the aqueous cleavage of the In-O bond of InF2(H2O)-OIn(OH)2(H2O) (a cluster model of In2O3) by HF2⁻, 3 further explicit waters, etchant at 1 mol/L, a path on which the metal first binds the new group by r2SCAN-D4/SMD//B3LYP-D4 (remark: this method missed its lab check; the metal has fewer neighbors than in many solids, so may react far more easily than its film; the metal may hold too few waters; ωB97M-V's barriers on metals are below measured ones; forms with a further bridge, which can be much lower, were left out) -> Gibbs energy barrier at 25 °C (largest rise from the reactants or any minimum reached first) 45.4 kJ/mol, log10 of the Eyring rate per bond in s⁻¹ (25 °C, 1 mol/L of etchant) 4.8